First-principles data

compound & space group & case & functional & result & lab value \\
\hline
monoclinic HfZrS4 & C2/m, #12 & two-dimensional (2D) nanosheet, 2 monolayers & DFT-LDA & IP 6.5 eV & - \\
chalcopyrite CuGaSe2 & - & - & HSEsol & calculated lowest direct bandgap 1.018 eV & band gap 1.68 eV (chalcopyrite) \\
ThTl3 & - & (111) film, about 11 Å thick, with Lu for the outermost Th & DFT (PBEsol) & average nearest-neighbor distance ⟨dNN⟩ 3.201 Å; vertical distance between the top and bottom atoms 8.552 Å; minimum distance d_min from a substitution site to any atom in the rest of the slab 3.103 Å & - \\
hexagonal Ni3CuSn2 & P-6m2, #187 & (11-20) face, 8.6 Å thick film & DFT (PBE) & D(E) averaged from about 0.2 eV below to about 0.2 eV above EF 0.610 states/eV per atom & - \\
rhombohedral SnSi4C3Ge2 & R3m, #160 & Sb_Ge (site 1 of 2), 1 in every 8 substituted & DFT (PBE) & D(E) averaged from about 0.4 eV below to about 0.4 eV above EF 0.158 states/eV per atom & - \\
monoclinic In2GaSb2As & Cm, #8 & (010) face, 4.5 Å thick film & PBE+D3(BJ) & electron affinity 3.6 eV & - \\
Ni2GeNb & Pmmn & - & DFT (PBE) & D(E) averaged from about 0.2 eV below to about 0.2 eV above EF 0.931 states/eV per atom & - \\
monoclinic Sc4InN5 & C2/m, #12 & (100) face, 4.6 Å thick film & r2SCAN+D3(BJ) & workfunction 3.7 eV & - \\